CsCdRhF6 (space group Imma) | DFT (r2SCAN) | Bader partial charge averaged over Cs sites: 0.95 e | Bader partial charge averaged over Cd sites: 1.52 e | Bader partial charge averaged over Rh sites: 1.69 e | Bader partial charge averaged over F sites: -0.69 e
TlAg4F7 (space group P-1) | DFT (r2SCAN) | Bader partial charge averaged over Tl sites: 1.94 e | Bader partial charge averaged over Ag sites: 0.76 e | Bader partial charge averaged over F sites: -0.71 e
La3CeO6 (space group R-3) | r²SCAN+U | Bader partial charge averaged over La sites: 2.10 e | Bader partial charge averaged over Ce sites: 2.07 e | Bader partial charge averaged over O sites: -1.40 e
BaMg2Bi2 (space group Fddd) | r²SCAN+rVV10 | Bader partial charge averaged over Ba sites: 1.35 e | Bader partial charge averaged over Mg sites: 1.50 e | Bader partial charge averaged over Bi sites: -2.18 e